Simulation summary

## CClN in Pmmn, at 3 GPa
HISS results
calculated Eg (direct): 7.952 eV